With PET-OMat-S (machine-learned potential), we obtain for LiNbO3-type ZnGeO3 (R3c) (-1.6% biaxial strain in the (11-20) plane) an energy relative to the unstrained cell of 5.264 meV/atom and a mean in-plane stress, positive in tension of -5.550 GPa.
Calculations on CuCrO$_{4}$ (copper chromate) (Cmcm) (uniaxially strained by -0.8% along [100]) with PET-OMat-S (machine-learned potential) yield an energy relative to the unstrained cell of 0.314 meV/atom and a uniaxial stress, positive in tension of -1.020 GPa.
With r2SCAN, we obtain for tetragonal zircon BVO (+2.25% axial strain along [001] at fixed cross-section) an energy relative to the unstrained cell of 5.653 meV/atom and a uniaxial stress, positive in tension of 5.803 GPa.
Calculations on Zr3Ni4Ge4 (Immm) (+1.2% biaxial strain in the (001) plane) with SevenNet-l3i5 (machine-learned potential) yield an energy relative to the unstrained cell of 3.630 meV/atom and a mean in-plane stress, positive in tension of 3.108 GPa.
With MEAM (force field), we obtain for Al$_{2}$Ti (I4$_{1}$/amd) ((001) biaxial strain, ε = +2%) an energy relative to the unstrained cell of 8.013 meV/atom and a mean in-plane stress, positive in tension of 3.758 GPa.
With r2SCAN, we obtain for Pb$_{5}$S$_{5}$SeSn (Pm) (uniaxially strained by +2% along [100]) an energy relative to the unstrained cell of 1.236 meV/atom and a uniaxial stress, positive in tension of 0.730 GPa.
Calculations on Al2SSe2 (I41md) (-3.6% uniaxial strain along [110], other dimensions held) with SevenNet-0 (machine-learned potential) yield an energy relative to the unstrained cell of 4.446 meV/atom and a uniaxial stress, positive in tension of -1.414 GPa.
Calculations on AlPt$_{2}$ (Pmma) ((100) biaxial strain, ε = -2%) with MACE-MPA-0 (machine-learned potential) yield an energy relative to the unstrained cell of 13.01 meV/atom and a mean in-plane stress, positive in tension of -7.027 GPa.
Calculations on a two-dimensional crystal of Pt$_{3}$S$_{2}$Se$_{2}$Te$_{2}$ (+2% equibiaxial in-plane strain) with PBEsol yield an energy relative to the unstrained cell of 8.405 meV/atom and a mean in-plane stress, positive in tension of 1.768 N/m.
Calculations on TiSi3O8 (P2/m) (+1.5% biaxial strain in the (001) plane) with r2SCAN (remark: doubtful) yield an energy relative to the unstrained cell of 5.805 meV/atom.
With PET-OMAD-S (machine-learned potential), we obtain for Ag$_{2}$AuBa$_{3}$Mg$_{6}$Pt$_{3}$ (Fmm2) ((010) biaxial strain, ε = +1.5%) an energy relative to the unstrained cell of 2.550 meV/atom and a mean in-plane stress, positive in tension of 1.175 GPa.
Calculations on O$_{7}$Si$_{2}$Ti$_{2}$ (C2/m) (+2.25% axial strain along [010] at fixed cross-section) with MACE-MPA-0 (machine-learned potential) yield an energy relative to the unstrained cell of 3.946 meV/atom and a uniaxial stress, positive in tension of 4.965 GPa.
Calculations on Au3Cu7 (C2/m) (+2.4% uniaxial strain along [100], other dimensions held) with MACE-MPA-0 (machine-learned potential) yield an energy relative to the unstrained cell of 4.504 meV/atom and a uniaxial stress, positive in tension of 4.137 GPa.
With r2SCAN, we obtain for B$_{3}$O$_{15}$P$_{3}$PbSr$_{2}$ (C2) (uniaxially strained by +1% along [100]) an energy relative to the unstrained cell of 0.407 meV/atom and a uniaxial stress, positive in tension of 1.414 GPa.
With r2SCAN, we obtain for Au (Fm-3m) (-1.2% uniaxial strain along [110]) (remark: doubtful: the k-mesh, or the interpolation on it, may be too coarse) an energy relative to the unstrained cell of 0.008 meV/atom and a uniaxial stress, positive in tension of -0.778 GPa.
With N12, we obtain for FeSi-type cobalt monosilicide (+3% biaxial strain parallel to (110), zero out-of-plane strain) an energy relative to the unstrained cell of 28.99 meV/atom and a mean in-plane stress, positive in tension of 13.71 GPa.